{"formula": "wurtzite AlN", "sg": "P63mc", "case": "Au on Al's site, charge +1, spin 3/2, about C3v symmetry", "xc": "PBEsol on HSE06 geometries", "net spin on all the Al atoms [electrons]": 0.14, "net spin on all the Au atoms [electrons]": 0.80, "net spin on all the N atoms [electrons]": 2.07}